formula	space group	system	method	remark	ΔEf [eV atom⁻¹]
Pb4SO3	-	free-standing 2D crystal	SCAN	doubtful: it includes the strain energy of another functional's geometry	-0.86
ScIn2Ga3N6	Cm	-	PW91	doubtful: it includes the strain energy of another functional's geometry	-0.60
Ba3SrS6	Imm2	-	WC	doubtful: it includes the strain energy of another functional's geometry	-1.70
TaWTe4	Cm	-	SevenNet-l3i5 (machine-learned potential)	doubtful: it includes the strain energy of another functional's geometry	-0.16